DFT results

[r²SCAN] La₂Pt₂Zn₁₅ (space group R3̄m): bulk modulus = 95 GPa